Calculated properties

[B2GP-PLYP-D3(BJ)//ωB97X-D3(BJ)] gas-phase dissociative ionization e⁻ + MgMe(OH) → Mg(OH)⁺ + CH3 + 2 e⁻ (remark: not checked against measurements): thermodynamic threshold energy at 0 K = 10.11 eV
[RPBE] Ta 2-atom cluster supported on TiN(111) with a complete O layer occupying the next layer of N sites, no reaction with the surface (remark: the same calculation in r2SCAN+rVV10 missed its lab check; rests on an intact structure that is metastable against reacting with the surface; its magnetic state differs between methods; an idealized termination): energy of the heaped or upright form less the flat-lying form = 0.81 eV
[r2SCAN + defect scattering theory] tetragonal Al3Zr in I4/mmm, Al vacancy defect (VAl), Al 4e site, D0_23 structure (remark: not checked against measurements): average residual resistivity per at.% over crystal directions, dilute limit = 20.0 μΩ cm per at.%, Δρ_0,a/c in the dilute limit = 13.6 μΩ cm per at.%, c-axis residual resistivity per atomic percent in the dilute limit = 32.8 μΩ cm per at.%
[hybrid DFT (HSE06)] monoclinic InGaZnO4 in P2/m, Rh replacing Ga (RhGa), Ga and Zn ordered in rows, charge +1, spin 1/2, about Cs symmetry, nucleus: Ga with 5 O at 1.85 to 2.19 Å, 3.4 Å from the atom with the most spin, mean of 2 alike (remark: the isotropic part lacks core polarization): A_iso(⁶⁹Ga) = 64.4 MHz, axial hyperfine coupling constant b of ⁶⁹Ga (with A∥ = a + 2b) = 5.89 MHz
[rev-vdW-DF2//r2SCAN+rVV10] (111)-oriented silicon in which every top surface atom carries one H atom, etch step (*Si)SiHF2 + H2O(g) → *SiH + SiHF2(OH)(g) (H2O breaking the last Si-Si back bond), A_cell = 1.15 nm² (remark: r2SCAN+rVV10 missed its lab check on barriers): E_act (adsorbed reactants → TS) = 1.24 eV, transition state energy E_TS referenced to the free reactants = 1.04 eV, reverse barrier height measured from the adsorbed product state = 2.07 eV, max(E_later − E_earlier) over all pairs of states on the reaction pathway, desorption included = 1.24 eV
[hybrid DFT (HSE06)] corundum (Al2O3), Al vacancy defect (VAl), ground-state configuration in each charge state (remark: not checked against measurements): trap level E_t − E_v (−2/−3) = 1.88 eV, rate of change with pressure of E_T − E_V for the (-2/-3) level = 8 meV/GPa, linear pressure coefficient of E_CBM − ε(-2/-3) = 43 meV/GPa
[DFT (r2SCAN)] vacant O site in amorphous In–Zn oxide (In:Zn = 5:1), avg. over O positions bonded to 3 In (remark: a learned potential made the glass; not checked against measurements): site energy relative to the O-site mean in charge state +2 = -0.05 eV
[LAK on r2SCAN geometries] amorphous oxide of In and Ga in the atomic ratio 3:1, In atom (bonded to 6 O at 2.07 to 2.49 Å), no defects, quench #2 (remark: such values missed their lab check, which had only other elements; a learned potential made the glass): ¹¹⁵In C_Q = -285 MHz
[DFT (PBEsol)] AlN(10-10) passivated with one NH2 group on every outermost Al and one H atom on every outermost N, band of the rock of CH2 bonded to C and N (mixed with the rock of CH3 bonded to C; rock of CH3 bonded to N; the higher in wavenumber of 2 such; one mode per cell) at the reacting site after the step N-H* + Hf(NEtMe)4 → N-Hf(NEtMe)3* + HNEtMe, 0.9 nm² per periodic cell (remark: the product may have lower forms): harmonic frequency = 1114 cm⁻¹
[RPBE + defect scattering theory] Ru in P63/mmc, Cl on Ru's site: average residual resistivity per at.% over crystal directions, dilute limit = 9.54 μΩ cm per at.%
[B2GP-PLYP-D3(BJ)//ωB97X-D3(BJ)] gaseous MoCp(CO), name: carbonyl(cyclopentadienyl)molybdenum (remark: this method's mean absolute error is over its lab check's limit; a ground state's spin is unsure; spin-contaminated): adiabatic ionization energy (AIE) = 6.48 eV
[hybrid DFT (HSE06)] 4H-SiC, Ti–vacancy complex (TiSi–VSi), 4H polytype, charge -2, spin 1, on the hexagonal site of Si and the quasi-cubic site of Si, about Cs symmetry, nucleus: Si with 4 C at 1.84 to 1.90 Å, 3.7 Å from the atom with the most spin, mean of 2 alike (remark: the isotropic part lacks core polarization): ²⁹Si A-tensor principal component of least magnitude = 10.9 MHz, intermediate-magnitude principal value of the ²⁹Si hyperfine tensor = 11.9 MHz, ²⁹Si A-tensor eigenvalue of greatest magnitude = 12.4 MHz
[ωB97M-V//ωB97X-D3(BJ)] the gas-phase dissociative electron attachment e⁻ + SnMe2F2 → SnMeF2⁻ + CH3 (remark: not checked against measurements): thermodynamic threshold energy at 0 K = 0.08 eV
[hybrid DFT (HSE06)] baddeleyite (ZrO2), Si–vacancy complex (SiZr–VO), ground-state configuration in each charge state (remark: the supercell may bias an open shell's anisotropy; not checked against measurements): (0/-1) charge transition level above the VBM at -1.5% hydrostatic volume change = 4.551 eV, (0/-1) charge transition level above the VBM at +1.5% hydrostatic volume change = 4.542 eV, (0/-1) charge transition level above the VBM at -2% biaxial strain in the (001) plane = 4.799 eV, (0/-1) charge transition level above the VBM at +2% biaxial strain in the (001) plane = 4.431 eV, Fermi level above E_V at which the stable charge state changes between 0 and -1, at -1% strain under uniaxial stress along [100] = 4.626 eV, Fermi level above E_V at which the stable charge state changes between 0 and -1, at +1% strain under uniaxial stress along [100] = 4.448 eV
[r2SCAN molecular dynamics] clean W(100), one impact of a neutral 8 eV He atom, incident along the normal, on a line that passes 0.70 Å from W at the top and 1.64 Å from W 1.5 Å below the top, slab at 0 K (remark: one trajectory, not a mean): maximum depth d_max of He below the topmost host atom (negative above it) = -0.98 angstrom, minimum projectile–W distance along the trajectory = 1.29 angstrom, largest recoil energy imparted to any one tungsten atom of the target = 0.34 eV
[LAK on r2SCAN geometries] amorphous 1:1:2 indium-gallium-zinc oxide, Zn atom (bonded to 4 O at 1.94 to 2.10 Å), no defects, quench #6 (remark: such values missed their lab check; a learned potential made the glass; the sign means little, as η is near 1): ⁶⁷Zn NMR quadrupolar coupling parameter C_Q = 17.8 MHz
[LAK on r2SCAN geometries] amorphous 3:1:2 indium-gallium-zinc oxide, O atom (bonded to 3 In and 1 Zn at 2.12 to 2.29 Å), no defects, quench #6 (remark: such values missed their lab check; a learned potential made the glass): ¹⁷O quadrupolar coupling constant C_Q = 3.62 MHz
[ωB97X-D3(BJ)] vapor-phase conversion of RhCl(PF3) and N2O to RhOCl(PF3) and N2 via oxygen transfer: q(Rh) (Hirshfeld, reactant 1) = 0.35 e, internuclear distance of the reacting N–O bond in the second reactant = 1.18 angstrom, Mayer bond order (MBO) of the reactive N–O bond in the second reactant = 1.74, partial atomic charge (Hirshfeld) on the reacting nitrogen of the second reactant = 0.22 e
[LAK + defect scattering theory] cubic Al3Sc in Pm-3m, Hf replacing Sc (HfSc) (remark: not checked against measurements): dilute-limit defect resistivity per at.% = 1.24 μΩ cm per at.%
[transition-state theory on r2SCAN-D4//ωB97M-V] the gas-phase reaction CoCp(CO)2 + NH3 → Co(NH2)(CO)2 + CpH (remark: not checked against measurements; the saddle lies below the separated products; a ground state's spin is unsure; the products need a change of spin; the barrier from the reactants' complex may be much higher): log10 of the rate per molecule in s⁻¹ at a co-reactant partial pressure of 100 Pa and 200 °C = -16.7, log10 of the rate per molecule in s⁻¹ at a co-reactant partial pressure of 100 Pa and 300 °C = -13.4, log10 of the rate per molecule in s⁻¹ at a co-reactant partial pressure of 100 Pa and 400 °C = -11.0
[r2SCAN+rVV10] clean Cu(100), reaction HfCl4 → HfCl3* + Cl* at a full inhibitor layer of (dimethylamino)trimethylsilane (bound by SiMe3(NMe2) → SiC5H14N* + ½ H2; 2.0 per nm²), in-plane cell area 1.01 nm² (remark: not checked against measurements; the inhibitors move aside, over an unknown barrier): reaction energy to the adsorbed products, relative to the separated reactants = -1.07 eV
[rev-vdW-DF2 on r2SCAN+rVV10 geometries] single Hf atom on freestanding graphene containing a 21.8° tilt grain boundary composed of 5-7 rings (remark: not checked against measurements; assumes that the spin changes freely): penetration barrier through the sheet from the landing site = 4.24 eV
[scalar-relativistic ωB97M-V] an isolated pair of neutral Mg and Rb atoms, lowest electronic state found, relative to the separate atoms (remark: not checked against measurements): interaction energy at a separation of 1.1 Å = 67.85 eV, interaction energy at a separation of 1.2 Å = 48.70 eV, interaction energy at a separation of 1.3 Å = 34.97 eV, interaction energy at a separation of 1.4 Å = 25.22 eV, interaction energy at a separation of 1.5 Å = 18.38 eV, interaction energy at a separation of 1.6 Å = 13.62 eV
[RPBE ΔSCF on r2SCAN+rVV10 geometries] clean Rh(111), surface Rh atom (bonded to 9 Rh, and to O of the adsorbate; 0.1 Å above the adsorbate-free surface's top heavy atom) beside intact adsorbed iPrOH, areal coverage of 1.01 per square nanometer: Rh 3d5/2 XPS peak position on a Fermi-referenced binding-energy scale calibrated with one measured line = 307.00 eV, ΔE_B(Rh 3d5/2) relative to the substrate line = -0.22 eV
[DFT (r2SCAN)] orthorhombic ordered Hf0.5Zr0.5O2 in Cmmm, Y replacing Zr (YZr): Bader charge on Y for defect charge state q = -1 = 2.26 e
[optB88-vdW//rev-vdW-DF2] Ti(cyclo[CCHCHCHCHCH]) adsorbed on Al-terminated Al3Ti(110) (remark: the same calculation in rev-vdW-DF2 missed its lab check): ΔE_f (vs. Ti(s), CH4(g), H2(g)) = 5.62 eV
[HSE06-D3(BJ)//r2SCAN+rVV10] OH-terminated amorphous SiO2 (4.1 OH nm⁻²), MoO2Cl2 adsorbed on a full inhibitor layer of acetic acid (bound by AcOH + OH* → C2H3O2* + H2O; 3.4 per nm²), in-plane cell area 1.45 nm² (remark: not checked against measurements; one patch of a glass that a learned potential made; the slab has a lower form): molecular adsorption energy (negative if bound) = -0.80 eV
[ωB97X-D3(BJ)] gaseous C2F3Br⁺, doublet, cation of: bromotrifluoroethylene: shortest C–F bond distance = 1.267 angstrom, longest C–F bond length = 1.288 angstrom, separation between the carbon atoms = 1.411 angstrom, R_C–Br = 1.792 angstrom
[ωB97M-V//ωB97X-D3(BJ)] gaseous Si(iBu)Cl2, name: dichloro(isobutyl)silicon: Si-centred 3p character of the orbital holding the additional electron in the structurally relaxed anion = 40 %, Si-centred 3s character of the orbital holding the additional electron in the structurally relaxed anion = 25 %, Cl-centred 3p character of the orbital holding the additional electron in the structurally relaxed anion = 17 %, C-centred 2p character of the orbital holding the additional electron in the structurally relaxed anion = 10 %, RMS radius of the excess-electron orbital in the relaxed anion = 2.0 angstrom
[r2SCAN on r2SCAN+rVV10 geometries] a-Si:H with C_H = 10 at.% (simulation cell: H12Si108), reaction Si-Si + NH3 → Si-NH2 + H-Si of one molecule with one Si-Si bond, at one reaction site screened for a low transition-state energy, with a 2.49 Å bond, first shell of attacked Si: 4 Si, of leaving Si: 4 Si at 82°, 111° and 132° from that bond (remark: not checked against measurements; a learned potential made the glass; some cells of the glass have a lower form): pre-reactive complex energy relative to the separated reactants (free molecule and empty glass) = 0.31 eV
[transition-state theory on r2SCAN+rVV10] otherwise H-covered Si(001)-2×1, reaction SiHCl3(g) → SiHCl2* + Cl* (dissociative adsorption; SiHCl2 goes to the Ge atom and Cl to the Si atom) at neighbouring atoms of two dimers in one row (bare Si and bare Ge), 2.36 nm² cell (remark: this method missed its lab check on barriers): log10 of the reaction rate per free site in s⁻¹ from the gas at 1 Torr and 400 °C = 1.7, log10 of the reaction rate per free site in s⁻¹ from the gas at 1 Torr and 600 °C = 1.7, log10 of the reaction rate per free site in s⁻¹ from the gas at 1 Torr and 800 °C = 1.7, log10 of the reaction rate per free site in s⁻¹ from the gas at 1 Torr and 1000 °C = 1.8, lg(k/s⁻¹), adsorbed state → TS, at 400 °C = 10.0, lg(k/s⁻¹), adsorbed state → TS, at 600 °C = 10.5
[DFT (r2SCAN)] interface between bcc molybdenum (110) and fcc rhodium (111), stacking from bottom to top, 9:11 coincidence cell, strain ≤ 2.2%, close-packed rows rotated by 5° from one crystal to the next (remark: an idealized interface): interface distance d_int between the bottom Mo and top Rh slabs = 2.20 angstrom, closest Mo–Rh contact between the molybdenum below and the rhodium above = 2.57 angstrom